When Al3B5N5Sb3 (P3m1) is calculated with PET-MAD-S 1.6 (machine-learned potential) (remark: doubtful: it includes the strain energy of another functional's geometry), the formation energy is 0.2 eV/atom. When Ag3PTe4 (P-43m) is calculated with r2SCAN, the formation energy is 0.0 eV/atom. When Nb3Ru (Pm-3n) is calculated with HSE06 (remark: doubtful: it includes the strain energy of another functional's geometry), the formation energy is -0.3 eV/atom. When LiHfIrGe (F-43m) is calculated with WC, the formation energy is -0.7 eV/atom. We ran HSE06 on Hf3TaAl2C2 (P-6m2) (remark: doubtful: it includes the strain energy of another functional's geometry) and found that its formation energy is -0.8 eV/atom. We ran MACE-MPA-0 (machine-learned potential) on La3Ag3Bi4 (I-43d) and found that its formation energy is -0.7 eV/atom. We ran HSE06 on Mg4ZnS4Se (P1) and found that its formation energy is -1.4 eV/atom. We ran r2SCAN on Nb3TiSi2Sn2 (P3m1) and found that its formation energy is -0.3 eV/atom. When Ru2NiCu2Al5 (Cm) is calculated with vdW-DF (remark: doubtful: it includes the strain energy of another functional's geometry), the formation energy is -0.3 eV/atom. When Hf6ZrTiN2 (P4/mmm) is calculated with r2SCAN, the formation energy is -0.8 eV/atom. When AgCuHgHfS4 (I-4) is calculated with WC (remark: doubtful: it includes the strain energy of another functional's geometry), the formation energy is -0.6 eV/atom. When Pd5Si2 (C2/c) is calculated with r2SCAN, the formation energy is -0.6 eV/atom. We ran r2SCAN on Ti2CSn (Ama2) and found that its formation energy is 0.3 eV/atom. We ran LDA on Pd3Cu7 (C2/m) (remark: doubtful: it includes the strain energy of another functional's geometry) and found that its formation energy is -0.1 eV/atom. When MnFe3 (Pmma) is calculated with r2SCAN, the formation energy is 0.2 eV/atom. When HfSn2ZrSe8 (P3m1) is calculated with r²SCAN+rVV10, the formation energy is -1.0 eV/atom.